{"formula": "zinc-blende SiGe", "sg": "F-43m", "case": "Ag on Si's site, an ordered alloy, charge +1, spin 1, about Cs symmetry, nucleus: Ge with 3 Si at 2.38 to 2.39 Å and 1 Ag at 2.52 Å, with the most spin", "xc": "HSE", "site spin magnetisation (Voronoi-cell integration) [electrons]": 0.287, "N_s↑ − N_s↓ in the atom's PAW sphere [electrons]": 0.016, "p-orbital spin population in the atom's PAW sphere [electrons]": 0.155, "d-orbital spin population in the atom's PAW sphere [electrons]": 0.003}